compound & case & method & remark & result \\
\hline
(2×1) Si(001) with H termination everywhere else & band of the antisymmetric Si-H stretch of SiH2 bonded to Cl and Ge (one mode per cell) at the reacting site after the step SiH2Cl2(g) → SiH2Cl* + Cl* (at the two atoms of one dimer (bare Si and bare Ge)), A$_{cell}$ = 2.4 nm² & GGA-PBEsol & the product may have lower forms & mean length of the stretching bonds 1.498 Å \\
OH-covered monoclinic HfO$_{2}$(-111) (2.3 terminal OH nm⁻², 2.3 bridging OH nm⁻²) & band of the symmetric C-H stretch of CH3 bonded to C (one mode per cell) at the reacting site after the step OH* + EtSH → SEt* + H2O, A$_{cell}$ = 1.3 nm² & rev-vdW-DF2 & the product may have lower forms & mean length of the stretching bonds 1.103 Å \\
α-cristobalite SiO$_{2}$(101) surface with 4.9 NH$_{2}$/nm² & band of the Si-N stretch of NH2 bonded to Si (mixed with the motion of the slab's own bonds; rock of NH2 bonded to Si; 2 modes per cell) at the reacting site before the step N-H* + HfCl4 → N-HfCl3* + HCl, A$_{cell}$ = 1.6 nm² & rev-vdW-DF2 & one of several forms of this termination & mean length of the stretching bonds 1.719 Å \\
hydroxylated (0001) surface of α-Al$_{2}$O$_{3}$ at a bridging OH coverage of 15.3 nm⁻² & band of the O-H stretch of OH bonded to two Al (the lower in wavenumber of 2 such; one mode per cell) at the reacting site before the step O-H* + SiH3(NSi2H6) → O-SiH3* + disilazane, A$_{cell}$ = 1.4 nm² & rev-vdW-DF2 & - & mean length of the stretching bonds 0.972 Å \\
β-Si$_{3}$N$_{4}$(0001) with NH$_{2}$ and NH coverages of 6.0 and 6.0 nm⁻² & band of the N-H stretch of hydrogen-bonded NH bonded to two Si (2 modes per cell) at the reacting site after the step N-H* + SiMe2(NMe2)2 → N-SiMe2(NMe2)* + HNMe2, A$_{cell}$ = 1.5 nm² & r2SCAN+rVV10 & the product may have lower forms & mean length of the stretching bonds 1.024 Å; Cartesian force constant between the bond's two atoms (along the bond) 36.8 eV/Å²; hydrogen-bond length from H to N 2.07 Å \\